Computed values

We ran transition-state theory on rev-vdW-DF2//r2SCAN+rVV10 on the etch step (*O)3Si(CH3) + HCl(g) → (*O)3SiCl + CH4(g) (HCl replacing CH3) on α-cristobalite SiO2(101) with 4.9 single silanols per nm² (1.63 nm² cell) (remark: r2SCAN+rVV10 missed its lab check on barriers) and found that its log10 of the rate constant in s⁻¹ for reaction from the adsorbed state at 25 °C is -22.0, its log10 of the rate constant in s⁻¹ for reaction from the adsorbed state at 250 °C is -7.2 and its log10 of the rate constant in s⁻¹ for reaction from the adsorbed state at 600 °C is 0.6.